a-ZrO₂–TiO₂–Nb₂O₅ (48.9 mol% ZrO₂, 40 mol% TiO₂, 11.1 mol% Nb₂O₅); r²SCAN+rVV10 (remark: a learned potential made the glass); volumetric mass density: 4.841 g/cm^3; Young's modulus: 116 GPa; average cation coordination: 6.05; average bond distance: 2.040 Å; energy of formation: -3.36 eV per atom
a-Ge₂₁Si₉Te₄₇.₆Se₂₂.₄ (at.%); r²SCAN+D3 (remark: a learned potential made the glass); ΔEf: -0.0561 eV per atom
a-ZnO-In₂O₃ (molar ratio 70.1:29.9); r²SCAN with HSE06's shift (remark: a learned potential made the glass); refractive index n at λ = 633 nm: 2.177
amorphous Hf60Zn40 oxide; r²SCAN with HSE06's shift (remark: a learned potential made the glass); computed optical gap E_opt from Tauc extrapolation: 4.68 eV; refractive index n at λ = 633 nm: 2.052
a-Sb₄₀Se₃₂S₂₈ (at.%); r²SCAN+rVV10 (remark: a learned potential made the glass); volumetric mass density: 4.724 g/cm^3; Young's modulus: 18.8 GPa; average coordination number: 2.51; average bond distance: 2.574 Å; energy of formation: -0.210 eV per atom
a-S₇₀Ge₃₀; r2SCAN (remark: a learned potential made the glass); static relative permittivity εr: 5.85
a-HfO₂–La₂O₃–Nb₂O₅ (73.4 mol% HfO₂, 15.8 mol% La₂O₃, 10.8 mol% Nb₂O₅); r²SCAN+rVV10 (remark: a learned potential made the glass); volumetric mass density: 7.690 g/cm^3; Young's modulus: 118 GPa; average cation coordination: 6.46; average bond distance: 2.206 Å; energy of formation: -3.60 eV per atom
a-HfO₂–Al₂O₃–TiO₂–ZrO₂ (67.5 mol% HfO₂, 18.3 mol% Al₂O₃, 7.1 mol% TiO₂, 7.1 mol% ZrO₂); r²SCAN with HSE06's shift (remark: a learned potential made the glass); computed optical gap E_opt from Tauc extrapolation: 4.40 eV; refractive index n at λ = 633 nm: 2.009
a-Ge₂₁As₄₆Se₃₃ (at.%); r²SCAN with HSE06's shift (remark: a learned potential made the glass; this method failed a lab check: Tauc gap, between like materials); computed optical gap E_opt from Tauc extrapolation: 1.14 eV
amorphous Si61Y39 oxynitride with 17% N; r²SCAN with HSE06's shift (remark: a learned potential made the glass); computed optical gap E_opt from Tauc extrapolation: 5.06 eV; refractive index n at λ = 633 nm: 1.794
a-Si₀.₄₂Al₀.₂₃Ba₀.₂₃Sr₀.₁₂O₀.₇N₀.₅₅; r2SCAN (remark: a learned potential made the glass); static relative permittivity εr: 11.3
a-TiO₂–ZrO₂–HfO₂ (50 mol% TiO₂, 32 mol% ZrO₂, 18 mol% HfO₂); r2SCAN (remark: a learned potential made the glass); static relative permittivity εr: 25.3